First-principles data

When Mo(CO)6 adsorbed on amorphous SiO₂ slab terminated by 4.1 F per nm² (lateral cell area: 1.45 nm²) is calculated with transition-state theory on HSE06-D3(BJ)//r2SCAN+rVV10 (remark: not checked against measurements; one patch of a glass that a learned potential made; the slab has a lower form), the Arrhenius desorption activation energy of the intact molecule at 250 °C is 0.63 eV, the decadic logarithm of the molecular desorption rate constant in s⁻¹ at 150 °C is 9.6, the decadic logarithm of the molecular desorption rate constant in s⁻¹ at 250 °C is 11.1, the decadic logarithm of the molecular desorption rate constant in s⁻¹ at 350 °C is 12.1 and the decadic logarithm of the molecular desorption rate constant in s⁻¹ at 450 °C is 12.7.
When an In atom (bonded to 6 O; 2.60 Å from the defect) at interstitial H (charge +1; as a hydroxyl; nearest metals In at 2.6 Å, In at 2.7 Å, Ga at 3.0 Å, Ga at 3.0 Å and Zn at 3.4 Å) in amorphous InGaZnO4 is calculated with r2SCAN (remark: not checked against measurements; a learned potential made the glass; without the cell's charged background, about 0.2 eV higher per unit of positive charge; with the core hole its sign may differ), the initial-state In 1s core-level binding energy shift relative to the In average in the defect-free film is -0.28 eV and the In 1s binding energy shift in the initial-state approximation, relative to the same atom without the defect is -0.11 eV.